formula & space group & theory & remark & formation energy referenced to the I41/amd phases of WO2 and SiO2 [meV/atom] \\
\hline
orthorhombic WSi3O8 & C222 & WC & doubtful: it includes the strain energy of another functional's geometry & 208.7 \\